Computed values

sinoite (disilicon dinitride oxide), Mn-for-Si substitution, charge +1, spin 1, about C1 symmetry, nucleus: Si with 1 O at 1.61 Å and 3 N at 1.71 to 1.76 Å, 3.12 Å from the atom with the most spin by r2SCAN on HSE06 geometries => spin density integrated over the atom's Voronoi cell 0.010 electrons